Simulation summary

| compound | space group | system | expt. | theory | result |
|---|---|---|---|---|---|
| Th3In5 | No. 63 | - | - | PBE, from the Fermi surface | average unscreened plasma frequency 2.44 eV |
| SnC2O4 | No. 15 | - | - | r2SCAN+rVV10 | average volume per atom 13.3 Å^3/atom |
| BiTaO4 | No. 13 | - | - | DFT-r2SCAN | optical permittivity ε_opt 5.73; min. optical phonon freq. (Γ point) 55 cm-1; highest zone-centre phonon wavenumber with the longitudinal-optical (LO) correction 783 cm-1 |
| SnCl3F | No. 20 | - | - | DFT-HSE06 | calculated minimum direct energy gap 4.58 eV |
| MgAgAl | No. 62 | - | - | DFT-r2SCAN | magnetization M 0.00 Bohr magnetons per atom |
| AgWO3(OH)·H2O | No. 4 | - | - | at 0 K, r2SCAN+rVV10 | largest component of the clamped Pockels tensor 22.85 pm/V; clamped n³r along the optimal direction 214.8 pm/V; maximum ratio of clamped n³r to the dielectric constant in the field direction 7.38 pm/V |
| RbBi(IO3)4 | No. 9 | - | - | r2SCAN+rVV10 | average volume per atom 16.2 Å^3/atom |
| CaSnO3 | Cmcm | temperature: 300 | CaSnO3 (Pnma): thermal conductivity 0.0333 W/(cm K) (338.6 K, specimen density 5.08 g/cm3, 0.57% water absorption) | Boltzmann equation in PET-MAD (on a structure that the potential relaxed and DFT didn't) | isotropic average of the lattice thermal conductivity κl at room temperature from MLP-based BTE calculations 12.90 W/m·K; phonon thermal conductivity in the direction of highest conductivity at room temperature from Boltzmann transport calculations with an ML potential 18.00 W/m·K; Boltzmann-transport lattice thermal conductivity κl along the poorest-conducting direction at room temperature from a machine-learned force field 7.80 W/m·K; ratio of maximum to minimum directional lattice thermal conductivity at room temperature from the Boltzmann transport equation with a machine learning interatomic potential 2.30; κL,avg (300 K, isotopically pure, BTE, MLIP) 13.20 W/m·K; mean frequency-normalised phonon linewidth at room temperature from MLIP-based Boltzmann transport 1.5 % |
| Cs2Sr2BiAs | No. 99 | - | - | r2SCAN+rVV10 | average volume per atom 44.7 Å^3/atom |
| SrThAu2Ge2 | No. 164 | - | - | DFT-PBEsol | ρel-ph (T = 300 K, lowest-resistivity direction) 55.71 μΩ-cm; electrical resistivity anisotropy ratio (max/min) 2.46; phonon contribution to the electrical resistivity at 77 K (Ziman formula) 14.23 μΩ-cm; phonon-limited TCR at room temperature 0.346 % per K; Drude transport lifetime τtr at room temperature 23.0 fs; plasma frequency (PBEsol) 1.75 eV |
| ThCu2P2 | No. 164 | - | - | DFT-HSE06 | calculated band-gap energy 0.35 eV |
| AgCdScI6 | No. 149 | - | - | evGW0 | calculated band-gap energy 2.65 eV |